Calculated properties

SrYCuCoO5 (space group P4mm) / r²SCAN+rVV10 / maximum local moment m_max 2.55 Bohr magnetons / J_s 0.00 T / energy by which FM order is favored over the best competing order -194 meV per magnetic atom
tetragonal K2 O7 P2 Zn1 (space group P42/mnm) / r²SCAN+rVV10 / calculated band gap E_g 5.00 eV
trigonal Ba1 Cl6 Ra2 (space group P-3m1) / DFT-HSE06 / calculated minimum vertical gap between the valence and conduction bands 6.70 eV
tetragonal Ir5 Ni1 P1 (space group P4/mmm) / DFT-r2SCAN / E_f -0.01 eV/atom
trigonal Bi1 F6 Na1 Sr1 (space group P3) / DFT-HSE06 / E_f -3.10 eV/atom
monoclinic Al1 Mg1 N3 Si1 (space group P21) / DFT-r2SCAN / E_f -1.46 eV/atom
trigonal Co2 In1 Na1 S4 (space group P-3m1) / DFT-r2SCAN / net magnetization after relaxing the spin orientations 0.00 T / net magnetization per magnetic atom after relaxation of the spin directions 0.00 Bohr magnetons
delafossite LuAgO2 / DFT-HSE06 / calculated band gap E_g 3.51 eV
orthorhombic Au1 Bi1 Na2 (space group Cmcm) / DFT-r2SCAN / mass per unit volume 7.01 g/cc / E_compound − E_competing phases -34 meV/atom / cohesion energy 2.42 eV/atom
rhombohedral Al3 O6 V1 (space group R3) / DFT-PBE / magnetic moment per atom 0.00 μB/atom
MnCrTeI (space group P-3m1) / r²SCAN+rVV10 / magnetic moment per atom 0.00 μB/atom
LiTmS2 (space group R-3m) / DFT-HSE06 / mass per unit volume 5.08 g/cc / E_compound − E_competing phases -59 meV/atom
Ni2S5 (space group P21) / DFT-PBE / calculated band gap E_g 0.35 eV
monoclinic Rb3 Sc3 Se10 Sn2 (space group C2/m) / DFT-HSE06 / calculated band gap E_g 1.19 eV
La3AuI3 (space group P21/m) / DFT-PBE / mass per unit volume 6.17 g/cc / E_compound − E_competing phases 20 meV/atom / cohesion energy 3.97 eV/atom / DOS at the Fermi level 0.80 per eV per atom
monoclinic O8 Sc2 V5 (space group P2) / r²SCAN+U / mass per unit volume 4.86 g/cc
rhombohedral Cs1 S2 Y1 (space group R-3m) / r²SCAN+rVV10 / mass per unit volume 4.14 g/cc / E_compound − E_competing phases -109 meV/atom / cohesion energy 5.00 eV/atom
TiNbIr3Zn (space group P4/nmm) / DFT-r2SCAN / modulus of rigidity 109 GPa / E 287 GPa
Cs2NaInH6 (space group P-3m1) / G0W0 from r²SCAN / calculated E_g,dir − E_g (G0W0, no excitonic effects) 0.26 eV
cubic Br3 Ga1 Gd3 (space group Pm-3m) / DFT-r2SCAN / mean atomic volume 28.7 Å^3/atom
rhombohedral Cl6 Pb1 Pt1 (space group R-3) / r²SCAN+rVV10 / bulk modulus 33 GPa
orthorhombic As1 Ni1 P1 (space group Pmn21) / DFT-PBE / mean atomic volume 15.3 Å^3/atom
tetragonal Cu1 O1 Tl1 (space group I-4m2) / DFT-HSE06 / calculated band gap E_g 1.37 eV
orthorhombic Pd6 Pt1 Tl1 Zn2 (space group Cmmm) / DFT-r2SCAN / mass per unit volume 12.65 g/cc / E_compound − E_competing phases 79 meV/atom / cohesion energy 3.83 eV/atom / DOS at the Fermi level 0.37 per eV per atom